Simulation summary

Sb4SSe3Te2 (space group Cm) by HSE06+D3 => theoretical largest energy gap near the Fermi level 0.734 eV, theoretical HOMO-LUMO gap 0.734 eV
calcium gold antimonide Ca4Au3Sb (space group I4/mmm) by r²SCAN => unit-cell parameter a 5.236 Å, c 14.46 Å
Li2SnGeS4 (space group Cm), neutral point defect V_{S} (site 1 of 3), 32-atom supercell, elemental reference states by HSE => formation energy 1.91 eV
CaAg2GeS4 (space group I222) by r2SCAN+D3(BJ) => ΔHf -0.88 eV atom⁻¹
Ti-Pd compound TiPd (space group P21/m), (010) surface, thickness t = 13.6 Å by GGA-PBEsol => mean density of states in a window of roughly ±0.2 eV centred on EF 1.302 states/eV per atom
YSc3Cu4 (space group P4/mmm), Zr substituting for Sc (site 3 of 3), 1 in 12 by HSE => substitution energy E_sub 0.36 eV
niobium titanium carbide NbTi5C6 (space group C2/m), (010) surface, thickness t = 9.2 Å by r2SCAN+SOC => theoretical bandgap energy 0.00 eV
dittmarite-type KH2NiPO5 (100) surface, thickness t = 5.5 Å by HISS => net magnetization 0.20 μ_B/atom
Na4Al2Sc2Te5Se3 (space group Cm) by B3PW91 (remark: doubtful: it includes the strain energy of another functional's geometry) => mixing energy relative to Na2AlScTe4 and Na2AlScSe4 in the P2/m structure 19.76 meV per atom
Ag-Cu-Al compound Ag3Cu2Al3 (space group P3m1), (11-20) surface, thickness t = 7.1 Å by LDA => mean density of states in a window of roughly ±0.2 eV centred on EF 0.323 states/eV per atom
Ge2Si13C (space group Cm), neutral point defect V_{Si} (site 6 of 13), cell size N_atoms = 32 by HISS => mean density of states in a window of roughly ±0.4 eV centred on EF 0.121 states/eV per atom
Mn-Co compound MnCo (space group Pmma), (100) surface, thickness t = 7.8 Å by PBEsol+DMFT => largest long-lived d-shell local moment in the paramagnetic state 1.617 Bohr magnetons, largest instantaneous d-electron local moment 2.616 Bohr magnetons, QP mass enhancement 2.160
Mo-Al compound MoAl2 (space group Cmcm) by HSE => mean density of states in a window of roughly ±0.2 eV centred on EF 0.180 states/eV per atom
W2IrRh (space group P4/mmm), (110) surface, 7.7 Å film by r2SCAN+SOC (remark: doubtful: it includes the strain energy of another functional's geometry) => surface energy per unit area 3.50 J m-2
HfZr5C5 (space group P-1), neutral Zr vacancy (site 1 of 3), 33-atom cell by r2SCAN+SOC => mean density of states in a window of roughly ±0.4 eV centred on EF 0.308 states/eV per atom
tantalum molybdenum silicide TaMoSi, (010)-cut slab, thickness ≈ 12 Å, indexed as {100} in the underlying tetragonal cell, Ti substituted for the outermost Ta by HSE (remark: doubtful) => WF 3.89 eV
Mg6In2Ga (space group P-62m), (10-10) surface, 13.9 Å film by HSEsol+SOC (remark: doubtful: the k-mesh, or the interpolation on it, may be too coarse) => mean density of states in a window of roughly ±0.2 eV centred on EF 0.239 states/eV per atom
Rb-K-Bi compound RbK2Bi (space group Fm-3m), point defect Ba_{Rb}, 1-in-8 replacement by r²SCAN (remark: doubtful: the moment doesn't fit the electron count, so bands are partly filled on this k-mesh) => theoretical largest energy gap near the Fermi level 0.634 eV, theoretical HOMO-LUMO gap 0.000 eV
Cd5InHg2Zn4S12 (space group Cm), closely spaced impurity pair by r²SCAN (remark: doubtful) => pair binding energy (negative = bound) 0.169 eV
Pd-Ni compound Pd5Ni (space group P4/mmm), (101) surface, thickness t = 10.6 Å by HSE => net magnetization 0.52 μ_B/atom
beryllium zinc telluride BeZn8Te9 (space group Cm), closely spaced impurity pair by r²SCAN => pair binding energy (negative = bound) -0.004 eV
niobium molybdenum selenide NbMo2Se6, free-standing 2D crystal by HSE06+SOC => ionization energy 5.74 eV
Pt-Cu-Zn compound Pt2CuZn (space group I4/mmm), (100) surface, thickness t = 9.9 Å by r²SCAN => mean NN distance 2.619 Å, slab thickness between the outermost nuclei 7.976 Å, minimum nearest-neighbour distance 2.588 Å
Au-Ag-Al compound Au3Ag3Al2 (space group P-62m), (10-10) surface, thickness t = 6.3 Å by GGA-PBEsol => mean density of states in a window of roughly ±0.2 eV centred on EF 0.339 states/eV per atom
Rb2NaAs (space group Cmcm) by MACE-MPA-0 (machine-learned potential) => average volume per atom 37.3 Å³ per atom
Pt-Pd compound Pt4Pd3 (space group Immm), (010) surface, thickness t = 5.9 Å by r2SCAN+SOC (remark: doubtful: it includes the strain energy of another functional's geometry) => surface energy per unit area 1.93 J m-2
tantalum osmium antimonide TaOsSb, (110)-cut slab, slab thickness of about 13 Å, indexed in the ordered cell, Sb atoms nearest the surface replaced with P by HSE (remark: doubtful) => WF 4.16 eV
RuFeP2 (space group Pmc21), neutral P-on-Ru antisite, 32-atom cell by HISS => total spin moment ms of the cell 8.847 Bohr magnetons, maximum atom-resolved spin moment 1.435 Bohr magnetons
CeTeCl (space group P4/nmm) by PET-OMat-S (machine-learned potential) => ΔHf -1.86 eV atom⁻¹
CdIn2S2Se2 (space group C2), neutral point defect V_{Cd}, cell size N_atoms = 35 by HSE => theoretical largest energy gap near the Fermi level 1.150 eV, theoretical HOMO-LUMO gap 0.541 eV, total spin moment ms of the cell 2 Bohr magnetons, maximum atom-resolved spin moment 0.449 Bohr magnetons; vs measured: undoped CdIn2S2Se2 (phase not stated): band gap = 1.95 eV (298 K)
Nb-Ru-Ni-Al compound NbRuNiAl (space group I-4m2), (100) surface, thickness t = 4.0 Å by HSE (remark: doubtful: it includes the strain energy of another functional's geometry) => surface energy per unit area 2.36 J m-2
rock-salt PuSe by LDA => mean density of states in a window of roughly ±0.4 eV centred on EF 3.061 states/eV per atom, spin polarization around the Fermi energy 89.61 %, maximum atom-resolved spin moment 4.988 Bohr magnetons